First-principles data

We ran PBEsol on Zr2Nb2CN3 [Cmmm] and found that its volume is 11.4 Å³ per atom.

We ran WC on Zr4CN3 [P2/m, No. 10] and found that its energy of formation is -1.80 eV per atom.

When Ti3NbN4 [I4/mmm, No. 139] is calculated with GFN1-xTB (tight binding), the shear modulus (Hill average) is 116.9 GPa, the Young's modulus (Hill average) is 302.9 GPa, the elastic constant C11 is 443.0 GPa, the elastic constant C12 is 172.0 GPa, the elastic constant C13 is 157.1 GPa and the elastic constant C33 is 373.7 GPa.

We ran SevenNet-0 (machine-learned potential) on ordered HgSn0.5Ge0.5Sb2 [I-4, No. 82] and found that its shear modulus (Hill average) is 7.13 GPa, its Young's modulus (Hill average) is 20.07 GPa, its elastic constant C11 is 43.03 GPa, its elastic constant C12 is 33.41 GPa, its elastic constant C13 is 32.43 GPa and its elastic constant C33 is 43.12 GPa.

We ran PBEsol on Na7BiO6 [R3, No. 146] and found that its mean electron mass is 0.36 electron masses.

When Ti2NiAu [P4mm, No. 99] ((100)-plane biaxial strain: -2.4%) is calculated with SCAN+rVV10, the density of states within about 0.2 eV of the Fermi level is 0.791 states/eV per atom and the mean Fermi velocity is 2.825 10⁵ m/s.

We ran PET-MAD-S 1.6 (machine-learned potential) on Cs4BiAsSb4 [Fmm2, No. 42] (fixed Fr4BiAsSb4 cell) (remark: without LO-TO splitting) and found that its top optical phonon is 219 cm⁻¹.

When Gd3ScO [Pm-3m, No. 221] (under an applied pressure of 6 GPa) is calculated with SevenNet-0 (machine-learned potential) (remark: not the ground state), the lowest optical phonon at the zone centre (negative if imaginary) is -84.63 cm⁻¹.